Q: What does r²SCAN+U give for Ag₇Mg₃Co₇Pt₃Au₆O₂₆ [R3, No. 146] (temperature: 300, grain: 50)?
A: The largest principal value of the r2SCAN+U BTE lattice thermal conductivity tensor at room temperature is 14.88 W m-1 K-1, the κl,avg (300 K, isotopically pure, BTE, r²SCAN+U) is 12.01 W m-1 K-1, the four-phonon contribution to the total scattering rate of heat-carrying phonons at room temperature (BTE, r2SCAN+U) is 14.0 %, the Λ50 (r2SCAN+U phonon BTE, 300 K) is 123.3 nm, the κph,a (300 K, r2SCAN+U BTE) is 10.39 W m-1 K-1 and the lattice contribution to the thermal conductivity along b at room temperature (Peierls–Boltzmann equation, r2SCAN with a Hubbard U correction) is 10.39 W m-1 K-1.

Task: estimate the r2SCAN result for ZnGa2GeN4 [Cmc21].
Answer: formation energy from the elements -0.5 eV/atom

Task: estimate the phonons alone in r²SCAN, at 300 K result for Sc₂SeS [P6̄m2, No. 187] (spin-orbit: if heavy).
Answer: resistivity due to phonon scattering at room temperature, calculated with the r2SCAN functional and any correction for spin-orbit interaction 34.94 micro-ohm cm and r2SCAN electron mean free path at room temperature, including any spin-orbit correction 5.7 nm

Q: What does Meep, on r²SCAN+U with the gap of HSE06 give for CuPdO₃ [P1̄, No. 2]?
A: The wire-grid polarizer extinction ratio at 248 nm is 34.6 dB and the optical transmission through the wire-grid polarizer (WGP) at 248 nm is 45 %.

Task: estimate the r2SCAN result for the (20-21) surface of Cr3C2N [P-62m] (no spin).
Answer: surface energy per unit area 3.7 J m⁻²

Q: What does r2SCAN give for VOs3B8 [P63/mmc]?
A: The line resistivity at 8 nm linewidth and 300 K (square cross-section, r2SCAN) is 10.0 micro-ohm cm.

Task: estimate the r²SCAN+rVV10 result for KMgBr₃ [Cmcm, No. 63].
Answer: formation energy from the elements -1.8 eV/atom

Task: estimate the HSE06, on the structure from r²SCAN+rVV10 result for WS₂ (tungsten disulfide) [P31m, No. 157].
Answer: electronic contribution to the relative permittivity at the HSE06 level 15.92
In the lab, WS2 (3R, R3m) shows an electronic permittivity of 6.8 (along c, 77 K, derived from reflectance at 0.83 um, liquid-nitrogen temperature).

Task: estimate the Boltzmann equation in PET-MAD, on a structure that the potential relaxed and DFT didn't result for SnGeSi₄ [P3̄m1, No. 164] (temperature: 300).
Answer: MLIP-BTE fraction of phonon thermal conductivity arising from intermode tunneling at room temperature 0.77 %, fractional four-phonon scattering rate Γ4/Γ_tot of heat-carrying phonons at room temperature from the Boltzmann transport equation (BTE) using an ML interatomic potential 8.7 %, phonon mean-free-path at a normalised accumulated thermal conductivity of 0.5 at room temperature (Peierls–Boltzmann equation, ML interatomic potential) 100.1 nm, lattice thermal conductivity κa at room temperature (Boltzmann transport, ML potential) 40.99 W m-1 K-1, MLIP-BTE κl ∥ b at room temperature 40.99 W m-1 K-1 and c-axis lattice thermal conductivity at room temperature from the Boltzmann transport equation with a machine-learned potential 14.83 W m-1 K-1

Task: estimate the the Bethe-Salpeter equation (on r²SCAN's bands) result for Rb₄Th₂(P₂Se₆)₃ [P1̄, No. 2].
Answer: BSE-calculated electron–hole binding energy of the lowest-lying spin-singlet exciton 0.310 eV, ΔEST 58.7 meV and splitting between the lowest singlet and the first non-dark singlet 0.000 meV

Task: estimate the r²SCAN, for the best-conducting or the mean polarisation result for Mn₂Al [I4/mmm, No. 139] (remark: above a zero of ε1 at 2.23 eV that is too damped to count).
Answer: lowest plasmon energy for the most conductive or the average polarisation 16.30 eV

Q: What does an index that was given by hand give for TlPbTiTaS₆ [P2₁/m, No. 11] (gap: HSE06, wavelength: 248, period: 100, width: 30, height: 150) (remark: with an index that was given by hand)?
A: The wire-grid polarizer extinction ratio at 248 nm is 62.0 dB, the optical transmission through the wire-grid polarizer (WGP) at 248 nm is 41 %, the film refractive index at 248 nm is 2.81 and the thin-film extinction coefficient (k) at λ = 248 nm is 1.60.